First-principles data

At the DFT (PBEsol) level, LiLuNiSn [F$\bar{4}$3m] shows a calculated smallest direct gap of 0.949 eV.